DFT results

| Formula | Space group | System | Method | Remark | Result |
|---|---|---|---|---|---|
| KLaTi2O6 | #12 | [010] axis strained uniaxially by +1% | PBEsol+DMFT | - | largest lasting moment of a d shell in the paramagnet 0.000 μB; largest instantaneous moment of a d shell 1.202 μB |
| V3Mn6Al2Ga | #71 | - | PBEsol+DMFT | - | largest lasting moment of a d shell in the paramagnet 1.586 μB; largest instantaneous moment of a d shell 2.551 μB; mass enhancement of the quasiparticles 3.013 |
| W2MnS4Se2 | #156 | - | PBEsol+DMFT | not the ground state | largest lasting moment of a d shell in the paramagnet 2.252 μB; largest instantaneous moment of a d shell 2.808 μB |
| niobium diselenide | #194 | lattice parameters set to CuSe2 values | PBEsol+DMFT | - | largest lasting moment of a d shell in the paramagnet 0.605 μB; largest instantaneous moment of a d shell 1.847 μB; mass enhancement of the quasiparticles 1.435 |
| FeV2S6 | #12 | - | PBEsol+DMFT | - | largest lasting moment of a d shell in the paramagnet 0.354 μB; largest instantaneous moment of a d shell 1.776 μB; mass enhancement of the quasiparticles 1.256 |
| LaRhSiN | #129 | - | PBEsol+DMFT | - | largest lasting moment of a d shell in the paramagnet 0.047 μB; largest instantaneous moment of a d shell 1.161 μB; mass enhancement of the quasiparticles 1.022 |
| Cd2MnI2Cl4 | #12 | - | PBEsol+DMFT | - | largest lasting moment of a d shell in the paramagnet 4.871 μB; largest instantaneous moment of a d shell 4.884 μB |
| 3R-MoS2 | R3m | +2.4% shear strain between [1-100] and [0001] | PBEsol+DMFT | - | largest lasting moment of a d shell in the paramagnet 0.000 μB; largest instantaneous moment of a d shell 1.719 μB |